First-principles data

Be3Cd4Si3O12Te in P-43n by DFT-r2SCAN => modulus of rigidity (G) 43.8 GPa, elastic modulus 117 GPa, negative ratio of transverse to axial strain 0.34, density 4.61 g/cc, bulk modulus 121 GPa, elastic anisotropy (universal index) 0.18
TiAc2N3H in Immm by DFT-r2SCAN => E_f -1.37 eV per atom
AcAgK2F8 in P-1 by r2SCAN with spin–orbit coupling => spin-splitting energy ΔE (VB) 0.00 meV, VB spin-splitting coefficient α 0.00 eV Å, conduction-band spin splitting Δc 0.00 meV, spin-splitting strength α in the conduction band 0.00 eV Å
VCo2Rh in P4/mmm by DFT-r2SCAN => magnetization M 0.46 Bohr magnetons per atom
K3SbSe3S in R3c by r2SCAN+rVV10 => volume 30.7 Å3/atom
MgYLa2 in I4/mmm by DFT-r2SCAN => E_f -0.05 eV per atom
Fe3V4Y2C3 in C2/c by DFT-r2SCAN => average partial charge on yttrium by Bader partitioning 1.64 e, average partial charge on vanadium by Bader partitioning 1.12 e, average partial charge on iron by Bader partitioning -0.78 e, average partial charge on carbon by Bader partitioning -1.81 e
Mo2C in P-3m1 by DFT-r2SCAN => bare Drude plasma energy 6.61 eV, smallest eigenvalue of the unscreened plasma frequency tensor 6.08 eV, lowest volume plasmon energy Ep 20.91 eV, negative of the ratio of the real to the imaginary part of the permittivity at 633 nm 0.09, solar energy absorption of an opaque layer 36 %, luminous transmittance T_lum for a 10 nm thin film 19 %